[r²SCAN+rVV10] orthorhombic InAsSe (Cmcm), V_In (q = 0) center, In-rich: energy of formation = 1.53 eV
[BEEF-vdW, on RPBE's structures] Cu3O2 (R-3m), (11-20) surface (remark: relaxed again to a c axis 8% longer than its try's): E_ads(H) from BEEF-vdW = -0.73 eV
[r²SCANh] monoclinic Ag8Rh7AsS16 (Cm): mass density = 5.78 g/cm3, decomposition energy (negative if stable) = 31 meV atom⁻¹
[r2SCAN meta-GGA] orthorhombic CaPdSn2 (Cmcm): shear modulus G = 27 GPa, elastic modulus = 71 GPa
[r²SCAN+U] triclinic MgGe4V2O12 (P1): heat of formation = -2.17 eV per atom
[r2SCAN meta-GGA] rhombohedral ordered Hf0.5Ti0.5C (10-14) surface (R-3m) (remark: on (10−14), with the saddle 0.03 eV below the gas): DFT-r2SCAN reaction barrier for NH3 dissociation starting from the free molecule and clean surface = 0.00 eV
[r²SCAN+rVV10] orthorhombic SrGd2O4 (Pnma): shear modulus G = 61 GPa, elastic modulus = 153 GPa
[r2SCAN meta-GGA] tetragonal Ag3BiO3 (I41): net spin moment = 0.00 Bohr magnetons per atom
[r2SCAN meta-GGA] monoclinic ordered ScTe0.8Se0.2 (101) surface (C2/m): E_vac − EF = 3.07 eV
[DFT-LDA] orthorhombic LaPdIn2 (112) surface (Cmcm): E_vac − EF = 3.94 eV
[HSE06 hybrid DFT] monoclinic C5H9ON (P21/c): computed energy band gap = 6.03 eV
[r²SCAN+rVV10] η-Nb3Fe3N: shear modulus G = 120 GPa, elastic modulus = 304 GPa
[HSE06 hybrid DFT] elpasolite-type (NH4)2NaAlF6: computed energy band gap = 9.07 eV
[r²SCAN+rVV10] orthorhombic ZnSnAsP (I212121): mass density = 5.10 g/cm3, decomposition energy (negative if stable) = 5 meV atom⁻¹, cohesive energy per atom = 3.19 eV per atom
[r2SCAN meta-GGA] PdIrO4 (P2/m): net spin moment = 0.00 Bohr magnetons per atom
[r2SCAN meta-GGA] hexagonal Ta5Si3 (P-62m), treated as non-magnetic: mass density = 12.89 g/cm3, cohesive energy per atom = 7.27 eV per atom, DOS at the Fermi level = 0.58 per eV per atom [lab value: Ta5Si3 (I4/mcm): density = 13.06 g/cm³ (given as specific gravity)]
[r2SCAN meta-GGA] orthorhombic KLu2CuS4 (Cmcm): shear modulus G = 38 GPa, elastic modulus = 94 GPa
[DFT (PBEsol)] gamma-Cu5Zn8 (110) surface: E_vac − EF = 4.73 eV
[r2SCAN meta-GGA] Zr3GeSi (Cmmm), (131) surface: r²SCAN adsorption energy of H = -1.33 eV
[r²SCAN+rVV10] monoclinic CsSbSe2 (P21/c), V_Sb (q = 0) center: change in total supercell magnetisation on introducing a vacancy = 1 μ_B
[r2SCAN meta-GGA] tetragonal Cu2Au5In (P4/mmm): mass density = 15.48 g/cm3, decomposition energy (negative if stable) = 11 meV atom⁻¹, cohesive energy per atom = 3.51 eV per atom, DOS at the Fermi level = 0.31 per eV per atom
[r2SCAN meta-GGA] tetragonal Pd7SnSb2 (I4/mmm): heat of formation = -0.44 eV per atom
[r²SCAN+U] triclinic BaDyFe4O7 (P1) (remark: 4f moments left out; the magnetic order is undecided): maximum local magnetic moment = 3.72 μ_B, μ_0M_s = 0.06 T, magnetic energy difference ΔE = E_other − EFM (lowest-energy other order) = -57 meV per magnetic atom
[r2SCAN meta-GGA] cubic Ni3CrTe4 (P-43m): volume per atom = 22.7 Å³/atom
[r2SCAN meta-GGA] Mo2GaC MAX phase (P63/mmc), F_i center: interstitial fluorine binding energy = 1.64 eV, ΔV_rel(F_i) = 8.8 Å³, change in total magnetization of the cell upon insertion of one F atom = 0.00 μ_B
[r2SCAN meta-GGA] tetragonal NiZr12Sn3O32 (I-42m): net spin moment = 0.00 Bohr magnetons per atom
[G0W0 from r²SCAN] Bi3InO6 (R-3): computed G0W0 band gap = 3.57 eV
[r²SCAN+U] triclinic Ni3Fe4(PO4)6 (P-1): B0 = 119 GPa
[r²SCAN+rVV10] tetragonal KAuGa3 (I4mm): mass density = 6.93 g/cm3, decomposition energy (negative if stable) = 32 meV atom⁻¹, cohesive energy per atom = 3.00 eV per atom, DOS at the Fermi level = 0.36 per eV per atom
[DFT (PBEsol)] orthorhombic V6Si5 (110) surface (Ibam): surface energy per unit area = 2.54 J m⁻²
[r2SCAN meta-GGA] trigonal Ti3VC2Sb2 (P3m1): heat of formation = -0.68 eV per atom
[r²SCAN+rVV10] monoclinic Cd2Si2AsP3 (C2): heat of formation = -0.25 eV per atom